Computed values

compound  space group  method  remark  mixing energy relative to Ba₂HfZrO₆ and Ba₂HfZrS₆ in the P4/mmm structure [meV per atom]
Ba₂HfZrS₃O₃  Cmmm  LDA  doubtful: it includes the strain energy of another functional's geometry  207.9